Computed values

Compound  Symmetry  System  Theory  Theoretical smallest direct gap [eV]
Tl2LaAcTe3Se  C2/m  +1% (001) biaxial strain  PBE0  2.740